First-principles data

Q: What does r2SCAN+rVV10 give for MoO2Cl2 adsorbed on a full inhibitor layer of hexamethyldisilazane (bound by SiMe3(NHSiMe3) + H* → SiC3H9* + SiC3H11N; 2.8 per nm²), less one molecule per cell, on amorphous SiO2 with 4.1 OH per nm² (1.45 nm² cell) (remark: not checked against measurements; one patch of a glass that a learned potential made; the slab has a lower form)?
A: The molecular adsorption energy, E(surface + molecule) − E(surface) − E(molecule) is -0.52 eV.